Computed values

[r2SCAN+D3] chalcopyrite AlAgTe2: formation energy = -0.4 eV per atom
[BLYP] In2Te3 [Imm2]: formation energy = -0.4 eV per atom [observed: In2Te3 (cubic, F-43m): formation enthalpy = -191.6 kJ/mol, or -0.3972 eV/atom (298 K)]
[OFR2] Au2Er [I4/mmm]: formation energy = -0.9 eV per atom
[PBE] CeRu4P12 [Im-3]: formation energy = -0.7 eV per atom
[r2SCAN+D4] FeB-type LaSi [Pnma]: formation energy = -0.8 eV per atom [observed: formation enthalpy = -130 kJ/mol (298 K)]
[vdW-DF3-opt2] Sn2P2Se6 [P2_1/c]: formation energy = -0.2 eV per atom
[BEEF-vdW] TiB [Pnma]: formation energy = -0.8 eV per atom [observed: formation enthalpy = -38.3 kcal/mol (298 K, high-temperature equilibrium)]
[optB88-vdW] OsO4 [C2/c]: formation energy = -1.1 eV per atom [observed: formation enthalpy = -93.4 kcal/mol (298 K, yellow form)]
[LAK] CuSe3Br [Pmna]: formation energy = -0.2 eV per atom
[r2SCAN] B2 CoAl [Pm-3m]: formation energy = -0.5 eV per atom [observed: formation enthalpy = -26.4 kcal/mol (CsCl type)]
[BLYP] ZnTe [F-43m]: formation energy = -0.6 eV per atom [observed: formation enthalpy = -119.2 kJ/mol (zincblende, 298 K)]
[OFR2] cubic Laves phase Al2Lu: formation energy = -0.5 eV per atom
[r2SCANh] dolomite (CaMgC2O6): formation energy = -2.3 eV per atom [observed: formation enthalpy = -2324.5 kJ/mol (dolomite, 298 K)]
[revPBE] cubic perovskite CoRbF3: formation energy = -2.1 eV per atom
[r2SCAN, corrected for spin-orbit coupling] Ta2ZnO6 [P4_2/mnm]: formation energy = -2.8 eV per atom
[HSE06, corrected for spin-orbit coupling] AgGaTe2 [I-42d]: formation energy = -0.4 eV per atom [observed: formation enthalpy = -140.2 kJ/mol]